[HSE06 + SOC] orthorhombic AgInSe2: thermoelectric power of the undoped crystal at 600 K with density-of-states scattering = -832 μV/K, thermoelectric power of the undoped crystal at 900 K with density-of-states scattering = -548 μV/K